Computed values

thermal-mode ALD Rh on Rh(111) (precursor: Rh(CH$_{2}$CHCH$_{2}$)(CO)$_{2}$, co-reactant: O$_{3}$), doses: 10 Pa for 2 s then 100 Pa for 10 s, with 5 s purges by a mean-field microkinetic model on optB88-vdW//rev-vdW-DF2 (worse than guessing on published processes) (remark: this model missed its lab check; depends on steps whose barriers are unknown; the model has no sink for the precursor's carbon, so any that stays limits growth; self-limited growth) => net Rh growth per cycle (200 °C) 4.4 atoms/nm²
RhSi thermal ALD with sequential Rh(CH$_{2}$CHCH$_{2}$)$_{3}$ and SiH$_{3}$N(CH$_{3}$)$_{2}$ pulses on Si-terminated RhSi(011) (MnP-type cell with b < a < c), doses: 10 Pa for 2 s then 100 Pa for 10 s, with 5 s purges by a mean-field microkinetic model on rev-vdW-DF2 (worse than guessing on published processes) (remark: this model missed its lab check; growth from the precursor alone may be false; the precursor already loosens a ligand as it lands; the model has no sink for the precursor's carbon, so any that stays limits growth; unlimited, CVD-like growth from an endless supply of gas, with solid C favoured) => net Rh growth per cycle (400 °C) 24 atoms/nm², net Si growth per cycle (400 °C) 32 atoms/nm²